DFT results

the first transition state in the aqueous cleavage of the Si-Si bond of SiH2F-SiH3 (a cluster model of silicon) by water (helped by H3PO4) (3 further explicit waters, etchant at 1 mol/L, associative path; at this point: Si-O forms and H transfer) was studied in B3LYP-D4/C-PCM, where its Si-Si distance (bond to the leaving group) equals 2.344 Å, its magnitude of the imaginary frequency equals 166 cm-1, its Si-O distance (forming bond) equals 1.912 Å and its angle between the forming bond and the bond to the leaving group equals 106 degrees.
Within BEEF-vdW on rev-vdW-DF2 geometries, an ordered monolayer of the phosphonic acid C12H27O3P (R-PO(OH)2 → RPO3H* + H*, R = dodecyl, H* on a surface anion) on bare tetragonal SrTiO3(001), SrO-ended (remark: this kind of calculation missed its lab check; at one density or more, protons moved, so the layer isn't quite the equation's product; at one density or more, includes a rearrangement of the surface) is found to have a packing density with the lowest energy per molecule (out of 2.2, 3.3 and 4.95) of 2.20 molecules/nm².
Ge diffusion along the Σ5(310)[001] STGB in fcc Rh was studied in r²SCAN (remark: this method missed its lab check), where its migration barrier of the pair of substitutional Ge and a vacancy on Rh sites (along [001]) equals 0.98 eV and its migration barrier of the pair of substitutional Ge and a vacancy on Rh sites (along [1-30]) equals 1.04 eV.
Aluminum-site carbon neighboring aluminum-site lanthanum in alpha-alumina [R-3c] (spin-1/2 center with charge -2 and roughly C1 symmetry) was studied in PBEsol on HSE06 geometries, where its net spin on all the Al atoms equals 0.05 electrons, its net spin on all the C atoms equals 0.68 electrons, its net spin on all the La atoms equals 0.01 electrons and its net spin on all the O atoms equals 0.26 electrons.
Within r2SCAN-D4//ωB97X-D3(BJ), gaseous Cr(C6H6)(CO)3 (name: (benzene)tricarbonylchromium) (remark: not checked against measurements; the double hybrid and the other functionals disagree) is found to have an adiabatic ionization energy of 7.30 eV.
An ordered monolayer of the aminosilane C10H17NSi (O-H* + R-SiMe2(NMe2) → O-SiMe2R* + HNMe2, R = phenyl) on hydroxylated rutile SnO2(110), with 4.7 terminal OH and 4.7 bridging OH per nm² (Γ = 3.11 molecules nm⁻², 2/cell) was studied in rev-vdW-DF2 (remark: sensitive to the slab's thickness), where its mean number of bonds to the surface equals 1 per molecule and its mean bond length from the molecule's Si to the surface's O equals 1.71 Å.
Within rev-vdW-DF2, Ir(CH3C(O)CHC(CH2)O)(acac)2 adsorbed on Ir(100) (acac: acetylacetonate) is found to have a shortest bond from adsorbate Ir to surface Ir of 2.56 Å, a shortest bond from adsorbate C to surface Ir of 2.14 Å, a shortest bond from adsorbate O to surface Ir of 2.08 Å, a longest C-C bond length within the adsorbate of 1.52 Å, a longest Ir-O bond length within the adsorbate of 2.01 Å and a longest C-O bond length within the adsorbate of 1.42 Å.
The reaction Al* + PEt3(g) → Al(PEt3)* at a top Al atom (originally bonded to 5 F) on α-AlF3(01-12) at its fivefold-coordinated site (A = 1.92 nm² per surface cell) was studied in rev-vdW-DF2//r2SCAN+rVV10 (remark: not checked against measurements), where its reaction energy of the ligand's uptake equals -1.79 eV.